Compound & Space group & System & Functional & Remark & Step-induced dipole moment μ per edge repeat (μ > 0 lowers the work function) [D] \\
\hline
Ag & Fm-3m & step along [1-10] on the (110) surface, unreconstructed, one layer high, from the vicinal (7 7 -1) surface with terraces 14.2 Å wide & DFT-PBEsol & rough, as it depends on the slab's thickness; such dipoles came out smaller than the few measured ones & 0.001 \\